{"compound": "thermal ALD of NiAl on Al-terminated NiAl(100) from Ni(dmap)2, then Al(CH3)3, then H2", "system": "doses: 10 Pa for 2 s then 100 Pa for 10 s then 100 Pa for 10 s, with 5 s purges, dmap: 1-dimethylamino-2-propoxide", "method": "a mean-field microkinetic model on rev-vdW-DF2 (worse than guessing on published processes)", "remark": "this model missed its lab check; growth from the precursor alone may be false; the precursor already loosens a ligand as it lands; the model has no sink for the precursor's carbon, so any that stays limits growth; saturation is unsure, as dense layers rebuild the surface; no growth of NiAl, with solid C favoured; that may be false, as this functional puts deposition too far uphill; a gap in growth may be false, as a full layer can jam in the model", "net Al gain per ALD cycle at a substrate temperature of 200 °C [atoms/nm²]": 0.063, "net Ni gain per ALD cycle at a substrate temperature of 200 °C [atoms/nm²]": 0.099}
{"compound": "Q³ α-cristobalite SiO₂(101) surface (4.9 SiOH nm⁻²)", "system": "loss peak (mostly the O-H stretch of weakly hydrogen-bonded OH bonded to Si) in the infrared difference spectrum (after less before, reacting groups only, field normal to the surface, 20 cm-1 line width) of the step O-HfBr3* + H2S → O-HfBr2(SH)* + HBr (earlier: HfBr4 binds at O-H and loses Br as HBr), slab model with a cell area of 1.6 nm²", "method": "r2SCAN+rVV10", "remark": "not checked against measurements; the product may have lower forms", "decrease in IR intensity per cell (single-line equivalent, matched by peak height) [km/mol]": 120}